DFT results

RPBE//r2SCAN+rVV10 predicts that the reaction Hf(C2H5)2* + F* + Zn(C2H5)2(g) → Hf(C2H5)3* + ZnF(C2H5)(g) at a top Hf atom (originally bonded to 6 F) on (100) surface of HfF4 (1.52 nm² surface cell) (remark: not checked against measurements) has a ΔE_rxn for the ligand-uptake step of 2.42 eV.
TASK on r2SCAN+rVV10 geometries predicts that an MFM capacitor at 0 V (ferroelectric: tetragonal P4mm PbTiO3 (001), both electrodes: Pt (001)) (17 cation planes thick, ending in PbO, fcc Pt strained to fit the film, abrupt single-domain model, with Ca in place of all the outermost cations at its top interface, polarized toward the top interface) (remark: the same calculation in HSE06 missed its lab check; carriers spilled into the film in r2SCAN+rVV10, so barriers and fields reflect a pinned band edge, not the interface) has an EC − EF at the interface that the polarisation points away from of 1.28 eV, an electron Schottky barrier height with polarization pointing toward the interface of -0.36 eV, a hole barrier height for polarization directed away from the interface of 1.18 eV and a p-type SBH (polarization into the interface) of 2.82 eV.
ωB97M-V//ωB97X-D3(BJ) predicts that the gas-phase dissociative ionization e⁻ + Ir(hfac) → Ir⁺ + hfac + 2 e⁻ (hfac: hexafluoroacetylacetonato) (remark: not checked against measurements; includes a large, rough spin-orbit shift; a ground state's spin is unsure) has a thermodynamic energy threshold E_thr at 0 K of 12.21 eV.
DFT-PBEsol predicts that an interstitial Pd atom in β-Si3N4 [P63/m] (at the energy minimum of the migration path) (remark: not checked against measurements) has a lowest principal value of the force dipole tensor at defect charge q = 0 (positive when it dilates the crystal) of 2.9 eV, an intermediate principal elastic dipole component, charge 0 (sign convention: positive = expansive) of 2.9 eV and a largest principal value of the elastic dipole tensor in charge state 0 (positive for lattice expansion) of 6.3 eV.